First-principles data

| Compound | Space group | System | Method | Remark | Computed electronic band gap [eV] |
|---|---|---|---|---|---|
| Ba3As2S8 | P-3m1, No. 164 | (0001)-plane biaxial strain: +1.5%, cell clamped out of plane | DD-r2SCANH | - | 2.8 |
| cobalt nickel molybdenum oxide (Co2NiMoO6) | R3, No. 146 | - | DFT (r2SCAN) | doubtful: the run may have ended in a false, metastable or unconverged electronic or spin state | 0.0 |
| sodium octafluorotantalate | C2/c, No. 15 | - | hybrid DFT (HSE06) | - | 7.1 |
| cesium copper fluoride (CsCuF6) | R-3, No. 148 | biaxial ε∥ = +1.5%, (10-10) plane | DD-RSH-CAM | - | 6.1 |